Formula	Symmetry	Method	Result
Ag2InSbSe4	I-4m2, No. 119	r2SCAN	mean atomic volume 23 Å^3/atom
lanthanum aluminum germanide (La2AlGe2)	C2/m, No. 12	r2SCAN	nearest-neighbour bond length d(Al–Ge) 2.46 Å; nearest-neighbour spacing d(Ge–Ge) 2.49 Å; nearest-neighbour bond length d(La–Ge) 3.14 Å
K3Mn2O8	C2/m	r2SCAN	site-averaged Mn spin moment (incl. induced contributions) 0.50 μB
Na2Sr3PaSe6	C2/m	r2SCAN+rVV10 shifted to the HSE06 gap	n (E ∥ b, λ = 589 nm) 2.25; principal refractive index at 589 nm (axis close to the bc-plane normal) 2.25; index of refraction at 589 nm for light polarized 8° from the c-axis 2.29